Calculated properties

Within r²SCAN, HfGe$_{2}$N$_{4}$ (I$\bar{4}$2d) is found to have a density of 7.716 g/cm³, a mean distance to the nearest neighbour of 1.882 Å, a lattice constant a of 7.286 Å, a lattice constant c of 6.159 Å, a mean distance from Hf to its 8 nearest neighbours of 2.463 Å and a mean distance from Ge to its 8 nearest neighbours of 2.473 Å.

Within r²SCAN, Cs$_{6}$OTeS (P3m1) is found to have a density of 4.479 g/cm³, a mean distance to the nearest neighbour of 3.037 Å, a lattice constant a of 8.093 Å, a lattice constant c of 6.361 Å, a mean distance from Te to its 12 nearest neighbours of 3.983 Å and a mean distance from S to its 12 nearest neighbours of 3.962 Å.